| Formula | System | Functional | Result |
|---|---|---|---|
| intermediate of the gas-phase oxidative addition Rh(EtCp) + H2S → RhH(EtCp)(SH) | S = 1, with both the original and the newly formed bonds | ωB97X-D3(BJ) | r_S–H (bond cleaved in the reaction) 1.44 Å; sulfur-hydrogen bond order from Mayer analysis for the bond that the reaction breaks 0.74; Rh–S distance (bond formed in the reaction) 2.38 Å; bond order (Mayer) of the Rh–S bond formed on going from reactants to products 0.60; Rh–H distance (bond formed in the reaction) 1.85 Å; bond order (Mayer) of the Rh–H bond formed on going from reactants to products 0.24 |
| reactant complex of the gas-phase oxidative addition RhCp + H2S → RhHCp(SH) | spin triplet | ωB97X-D3(BJ) | r_S–H (bond cleaved in the reaction) 1.35 Å; sulfur-hydrogen bond order from Mayer analysis for the bond that the reaction breaks 0.95; Rh–S distance (bond formed in the reaction) 2.33 Å; bond order (Mayer) of the Rh–S bond formed on going from reactants to products 0.63; Rh–H distance (bond formed in the reaction) 3.02 Å; bond order (Mayer) of the Rh–H bond formed on going from reactants to products 0.00 |
| gas-phase oxidative addition Rh(EtCp)(CO) + H2S → RhH(EtCp)(SH)(CO) | - | ωB97X-D3(BJ) | interatomic distance of the former S–H bond in the product 2.64 Å; product Mayer bond order for the broken sulfur–hydrogen bond 0.04; length of the newly formed Rh–S bond in the product 2.33 Å; Mayer's bond order for the new rhodium-sulfur bond in the reaction product 0.94; length of the newly formed Rh–H bond in the product 1.54 Å; Mayer's bond order for the new rhodium-hydrogen bond in the reaction product 0.85 |